DFT results

Sb2Po3 in C2/m, No. 12 was studied in r²SCAN+D4, where its net magnetization equals 0.0 Bohr magnetons per atom.

Within r2SCAN, V3CrC4 in Pm-3m is found to have a crystal density of 5.88 g cm⁻³, a ΔE vs. competing phases of 76 meV atom⁻¹, an E_coh of 6.36 eV per atom and an electronic density of states at the Fermi level N(EF) of 0.39 per eV per atom.

Within r²SCAN+rVV10, PdBa2O3 (001) in Immm, No. 71 is found to have an ionization energy of 2.4 eV.

A neutral nitrogen-site vacancy in Mg2CaB30C6N24 in P-3, No. 147 (N-rich) was studied in r2SCAN, where its defect formation energy equals 7.3 eV.

Within r2SCAN, YF3 (yttrium fluoride) in P-3c1, No. 165 is found to have a net magnetization of 0.0 Bohr magnetons per atom.

Cs4VMo3(SO4)8 in P-3 was studied in r²SCAN+U, where its enthalpy of formation equals -1.9 eV per atom.

Within HSE06, CrLaTeO6 in P-31c, No. 163 is found to have a calculated energy gap of 4.5 eV.

SbP4 in P2/m, No. 10 was studied in r²SCAN+rVV10, where its modulus of rigidity (G) equals 21 GPa and its Young's modulus E equals 53 GPa.

Bi2Al2Ti8KN3 in P4/mmm, No. 123 was studied in r2SCAN (remark: the magnetic order is undecided), where its highest magnetic moment on any atom equals 0.17 μB, its saturation magnetic polarisation Js equals 0.06 T, its absolute value of the spin polarization at EF equals 37 % and its energy of the lowest non-ferromagnetic order relative to the ferromagnetic state equals 0.0 meV per magnetic atom.

K2SrAl4Si4 in I4/mmm was studied in r²SCAN+rVV10, where its volume per atom equals 23 Å3/atom.

Within r2SCAN, Ga6Sr5O14 (101) in P2_1/c, No. 14 (remark: with the H2O split) is found to have an E_ads (H2O, metal/metalloid ion site) of -2.04 eV.

Al12Ru4Sc3 in P6_3/mmc, No. 194 was studied in r2SCAN, where its volume per atom equals 16 Å3/atom.

ThBi3N in P21/m was studied in r²SCAN+rVV10, where its net magnetization equals 0.0 Bohr magnetons per atom.

MgSr2GeTe in P6_3/mmc, No. 194 was studied in r²SCAN+rVV10, where its modulus of rigidity (G) equals 29 GPa and its Young's modulus E equals 69 GPa.

TaHf9TlO21 in P-1, No. 2 was studied in HSE06, where its calculated energy gap equals 3.8 eV.

Within HSE06, LaRhO3 in Pnma is found to have a calculated energy gap of 2.2 eV. Measurements on LaRhO3 (Pnma) find a band gap of 1.35 eV.

UGdO4 in I4_1/amd, No. 141 was studied in HSE06, where its calculated energy gap equals 2.6 eV.

Within r²SCAN+rVV10, Sr3N2H4 in R-3m, No. 166 is found to have a volume per atom of 15 Å3/atom.

Within r²SCAN+rVV10, Ta2AlGd2RbO10 in P2_1/c, No. 14 is found to have a modulus of rigidity (G) of 53 GPa and a Young's modulus E of 136 GPa.

Within r²SCAN+U, Mo3Cs8AsO16 in P-1, No. 2 (no spin) is found to have a volume per atom of 23 Å3/atom.

Ho3N2 in P-3m1, No. 164 was studied in r²SCAN+D4, where its volume per atom equals 18 Å3/atom.

MnInCrS4 in Imma was studied in r2SCAN, where its volume per atom equals 20 Å3/atom.

InGaSbAs in Pca21 was studied in HSE06, where its net magnetization equals 0.0 Bohr magnetons per atom.

Within PBEsol, Ga3InTe4 in I422, No. 97 is found to have a volume per atom of 27 Å3/atom.

Within PBEsol, Fe4Ti2GeSi (100) in P4/mmm, No. 123 (no spin) (remark: may be polar) is found to have a specific surface energy of 2.8 J/m2.

A hydrogen interstitial defect in MoWS4 in P-6m2, No. 187 was studied in the study of a defect (r²SCAN+rVV10, against HSE06's band edges), where its ΔEf of the defect at midgap under optimal growth conditions for its formation equals 2.09 eV.

Within r²SCAN+rVV10, AgCuNa4As2 in C2/m, No. 12 is found to have an enthalpy of formation of -0.5 eV per atom.

Th2Y7C3N3F6 in P3m1, No. 156 was studied in r2SCAN, where its modulus of rigidity (G) equals 74 GPa and its Young's modulus E equals 188 GPa.

Ti2PSe2 in R-3m, No. 166 was studied in PBEsol, where its crystal density equals 5.14 g cm⁻³ and its electronic density of states at the Fermi level N(EF) equals 0.41 per eV per atom.

Ti12Zr3PdPb16O48 in I4mm, No. 107 was studied in r²SCANh, where its calculated energy gap equals 2.2 eV.

Al3Ti7B20 in Pmmm, No. 47 was studied in r2SCAN, where its enthalpy of formation equals -0.8 eV per atom.

CdZnGe2As4 in I-4 was studied in r2SCAN, where its bulk modulus K equals 65 GPa.